DFT results

Calculations on an O atom (bonded to 2 In and 2 Zn; to 2 In and 1 Zn without the defect; 2.45 Å from the defect) at an O vacancy holding two H (charge 0; as one H on metal and a hydroxyl; the missing O was bonded to 3 In; nearest metals In at 2.0 Å, In at 2.1 Å, In at 2.3 Å, Zn at 3.0 Å and Zn at 3.2 Å) in amorphous form of InGaZnO₄ with r²SCAN (remark: such values missed their lab check; a learned potential made the glass; it may ionize in a larger cell; includes a lasting rearrangement of the glass) yield an electric quadrupole coupling constant C_Q of the O-17 nucleus of -2.49 MHz and an electric field gradient asymmetry parameter of 0.71.